At the ωB97M-V//ωB97X-D3(BJ) level, the gas-phase dissociative electron attachment e⁻ + tBuCl → CH3CCl(CH2)CH3⁻ (as loosely held pieces) + H (parent molecule: tert-butyl chloride) (remark: not checked against measurements) shows a thermochemical threshold at 0 K of 1.21 eV.
At the LC-ωPBE-D3(BJ)/SMD//B3LYP-D4 level, the Si-N bond-breaking step in wet etching of SiCN (modeled by the Si(CH₃)(OH)₂-NHSiH₃ cluster) by liquid water (neat H₂O, 3 added explicit H₂O, associative route other than the lowest-lying one located) (remark: this method missed its lab check; ωB97M-V's Si-N barriers are far below those from measured etch rates) shows a free energy of activation ΔG_act (25 °C, max. rise from reactants or any prior minimum) of 103.3 kJ/mol.